{"formula": "amorphous indium zinc oxide with an atomic In:Zn ratio of 1:1", "case": "Zn atom (bonded to 4 O; 3.52 Å from the defect) at an O vacancy holding one H (charge -1; as H on metal; the missing O was bonded to 3 In and 1 Zn; nearest metals In at 1.7 Å, In at 2.3 Å, In at 2.5 Å, In at 2.5 Å and Zn at 3.5 Å)", "xc": "HSE06 on r²SCAN geometries", "remark": "such values missed their lab check; a learned potential made the glass; it may ionize in a larger cell; metals trap two of the electrons, and in HSE06 such forms are almost never as stable as charge +1", "quadrupole coupling C_Q of ⁶⁷Zn [MHz]": 24.8}
{"formula": "low-density non-crystalline InGaZnO4 (mass density 4.75 g/cm³)", "case": "Zn atom (with a share of the trapped electrons; neighbours O at 1.87 and 1.95 Å; nearest metal Ga at 2.51 Å; 1.34 Å from the defect) at an O vacancy (charge 0; the missing O was bonded to 2 Ga and 1 Zn; nearest metals Zn at 1.3 Å, Ga at 1.6 Å, Ga at 1.7 Å, Ga at 3.5 Å and In at 3.8 Å)", "xc": "HSE06 on r²SCAN geometries", "remark": "such values missed their lab check; a learned potential made the glass", "quadrupole coupling C_Q of ⁶⁷Zn [MHz]": 44.6, "field-gradient asymmetry η": 0.34}
{"formula": "amorphous indium gallium zinc oxide with an atomic ratio of In:Ga:Zn = 1:3:2", "case": "Zn atom (neighbours O at 1.97, 2.04, 2.08 and 2.16 Å; nearest metal Ga at 3.15 Å; 3.43 Å from the defect) at interstitial H (charge +1; as a hydroxyl; nearest metals Ga at 2.4 Å, In at 2.7 Å, In at 2.7 Å, Ga at 3.0 Å and Zn at 3.3 Å)", "xc": "HSE06 on r²SCAN geometries", "remark": "such values missed their lab check; a learned potential made the glass", "quadrupole coupling C_Q of ⁶⁷Zn [MHz]": 34.5, "field-gradient asymmetry η": 0.42}
{"formula": "amorphous indium zinc oxide with an atomic In:Zn ratio of 1:2", "case": "Zn atom (bonded to 5 O at 1.96 to 2.32 Å), undefected host, quenched structure no. 1", "xc": "LAK on r²SCAN geometries", "remark": "such values missed their lab check; a learned potential made the glass", "quadrupole coupling C_Q of ⁶⁷Zn [MHz]": -20.1}